Co3PdNi4 (space group Pmm2) was studied in PET-OMat-S (machine-learned potential), where its GH equals 87.66 GPa, its polycrystalline Young's modulus (Hill) equals 225.3 GPa, its isotropic Poisson ratio (VRH) equals 0.285, its longitudinal wave velocity of the polycrystalline aggregate equals 5.566 km s⁻¹, its polycrystalline transverse sound velocity equals 3.052 km s⁻¹ and its θD from elastic constants equals 449.8 K.
Fe2PdAl2B2 (space group Cmmm) (-2.4% equibiaxial strain in (001), other strain components zero) was studied in PBEsol, where its density of states within about 0.2 eV of the Fermi energy equals 0.431 states/eV per atom, its DOS spin polarization near EF equals 1.14 %, its largest single-site spin moment (m_max) equals 0.951 μ_B and its average in-plane stress (tensile positive) equals -13.22 GPa.
LaMnAl (space group Imma) was studied in MACE-MPA-0 (machine-learned potential), where its lowest optical phonon frequency at Γ (imaginary shown as negative) equals 69.47 cm^-1.
ordered AlP0.5As0.5 (space group R3m) (-2.4% equibiaxial strain in (10-10), other strain components zero) was studied in HSE06, where its computed energy gap equals 1.8 eV.